When a coherent rutile TiO₂/ZrO₂ multilayer with periodic (101) stacking (1 and 1 cation planes in turn, stress-free, space group Pc, the ideal rutile cell's axes, single domain at 0 K and fixed strain) is calculated with DFT (LDA) (remark: the same calculation in r2SCAN+rVV10 missed its lab check; the cell is polar, so this may be a frozen ferroelectric's response; undoped rutile TiO2 comes out much too soft), the cross-plane relative permittivity ε_r between applied fields of ±1 MV/cm is 62.5, the polarization induced by 1 MV/cm (normal to the layers, in the stiffer sense) is 5.44 μC/cm², the energy density stored at 1 MV/cm (normal to the layers, in the stiffer sense) is 2.68 J/cm³, the polarization induced by 1 MV/cm (normal to the layers, in the softer sense) is 5.45 μC/cm² and the energy density stored at 1 MV/cm (normal to the layers, in the softer sense) is 2.69 J/cm³. When a neutral Al atom interacting with a neutral Ba atom in vacuum (ΔE = E_pair − ΣE_atom, lowest electronic state identified) is calculated with scalar-relativistic r2SCAN (remark: not checked against measurements), the potential energy of interaction with the atoms 1.2 Å apart is 71.21 eV, the potential energy of interaction with the atoms 1.3 Å apart is 50.68 eV, the potential energy of interaction with the atoms 1.4 Å apart is 35.53 eV, the potential energy of interaction with the atoms 1.5 Å apart is 24.71 eV, the potential energy of interaction with the atoms 1.6 Å apart is 17.10 eV and the potential energy of interaction with the atoms 1.8 Å apart is 8.031 eV. We ran optB88-vdW//r2SCAN+rVV10 on MoOCl4 adsorbed on amorphous SiO₂ with 4.1 Si-CH₃ groups/nm² (supercell area of 1.45 nm²) (remark: not checked against measurements; one patch of a glass that a learned potential made; the slab may have a lower form) and found that its energy of molecular adsorption, with negative values meaning bound is -0.82 eV. When the reaction Al(C2H5)(Cp)* → Al(C2H5)* + (Cp)* on Al-terminated Al3Ta(110) is calculated with optB88-vdW//rev-vdW-DF2 (remark: this method puts whole depositions too far uphill), the ΔE of reaction with adsorbates at infinite separation is 0.06 eV.